Calculated properties

* Li4(BH4)(NH2)3 (I213): DFT (r2SCAN) ω_max 3498 cm^-1, average phonon frequency 1007 cm^-1, first-moment Debye temperature 1931 K, largest gap in the vibrational density of states (VDOS) 968 cm^-1, energy of zero-point lattice vibrations 187.2 meV per atom, specific heat at constant volume at 298 K 2.56 kJ/(kg K)
* orthorhombic Sc₃NiC₄ (Immm): DFT (r2SCAN) ω_max 1039 cm^-1, average phonon frequency 409 cm^-1, first-moment Debye temperature 784 K, largest gap in the vibrational density of states (VDOS) 286 cm^-1, energy of zero-point lattice vibrations 76.0 meV per atom, specific heat at constant volume at 298 K 0.601 kJ/(kg K)